First-principles data

At the r²SCAN level, an O atom (bonded to 4 Zn; 3.81 Å from the defect) at interstitial H (charge -1; as H on metal; nearest metals Zn at 1.6 Å, Zn at 1.8 Å, Zn at 2.7 Å, Zn at 3.0 Å and Ga at 3.1 Å) in a-In–Ga–Zn–O with cation ratio In:Ga:Zn = 1:1:4 (remark: not checked against measurements; a learned potential made the glass; usually not the lowest form at this charge; without the cell's charged background, about 0.2 eV higher per unit of positive charge; with the core hole its sign may differ) shows an O 1s XPS binding energy shift (initial-state approximation) referenced to the mean of all O sites in the defect-free film of -0.46 eV and an initial-state O 1s core-level binding energy shift relative to the same atom in the defect-free structure of -0.20 eV. At the RPBE//r²SCAN+rVV10 level, the ligand transfer F* + SiH2Cl2 → Cl* + SiH2FCl, which hands Cl to a top Ga atom (originally bonded to 3 F and 2 O) on fluorinated β-Ga2O3(010), with 11.6 F per nm² (1.37 nm² cell) (remark: r2SCAN+rVV10 missed its lab check on barriers; a lower path may exist; the surface is metastable, as it has a lower form) shows a forward activation barrier starting from the adsorbed reactant of -0.03 eV, a saddle-point energy relative to the separated reactants of 0.55 eV and a reverse reaction barrier with the products still adsorbed of 0.52 eV. According to DD-PBE0 on HSE06 geometries, the (Zr_Si–F_O) defect complex in low quartz (silicon(IV) oxide) (charge 0, spin 1/2, about C1 symmetry, nucleus: O with 2 Si at 1.62 Å, 3.32 Å from the atom with the most spin) (remark: this charge is never the stable one) has an isotropic ¹⁷O hyperfine constant A_iso of -9.81 MHz, a ¹⁷O dipolar hyperfine coupling T (A∥ = a_iso + 2T) of -1.10 MHz, a nuclear quadrupole coupling constant of ¹⁷O of -5.41 MHz and a N↑ − N↓ in the atom's Voronoi cell of 0.025 electrons. According to HSE, the (Y_Al–Ca_Al) defect complex in wurtzite aluminium nitride (space group P6₃mc) (charge +1, spin 1, about Cs symmetry, nucleus: N with 4 Al at 1.86 to 1.90 Å, 2.79 Å from the atom with the most spin, mean of 2 alike) has a ¹⁴N principal hyperfine coupling constant (smallest in magnitude) of 0.24 MHz, a principal component of A(¹⁴N) with the second-largest magnitude of 0.26 MHz, a ¹⁴N hyperfine A-tensor eigenvalue with the largest absolute value of 5.22 MHz and a core-polarization contribution to the ¹⁴N isotropic hyperfine coupling constant of -1.57 MHz.